PET-MAD-S 1.6+D3(BJ) (machine-learned potential) run on TiSe5 [Cmcm] finished: bulk elastic modulus = 28 GPa
PET-OMAD-S (machine-learned potential) run on La2Pd2Au3 [C2/m] finished: bulk elastic modulus = 99 GPa
BEEF-vdW run on MgZn3C4N8 [R-3m] finished: bulk elastic modulus = 100 GPa
PET-OMat-S (machine-learned potential) run on NbRu2In [Fm-3m] finished: bulk elastic modulus = 206 GPa
PBEsol run on CaAgAs [I41md] finished: bulk elastic modulus = 62 GPa
MACE-MPA-0 (machine-learned potential) run on Ta2Ti3C2N3 [P3m1] finished: bulk elastic modulus = 272 GPa
PET-MAD-S 1.6 (machine-learned potential) run on KInSe [Cmcm] finished: bulk elastic modulus = 27 GPa
PET-OMat-S (machine-learned potential) run on TiMoNiCo5 [Pmm2] finished: bulk elastic modulus = 191 GPa
MACE-MPA-0 (machine-learned potential) run on Sc2InS [R-3m] finished: bulk elastic modulus = 76 GPa
PBEsol run on UZnGa [P63/mmc] finished: bulk elastic modulus = 106 GPa
PET-OMAD-S (machine-learned potential) run on In4ZnS3 [P2/c] finished: bulk elastic modulus = 52 GPa
PET-OMat-S (machine-learned potential) run on Ca2PdIr3Ge2P2 [C2] finished: bulk elastic modulus = 109 GPa